Simulation summary

Calculations on MnFeCoNi5 [Pmm2, orthorhombic] (ε_biax = +2.4% in the (001) plane) with MEAM (force field) yield a strain energy per atom of 9.192 meV/atom and a ⟨σ∥⟩ (tension positive) of 5.227 GPa.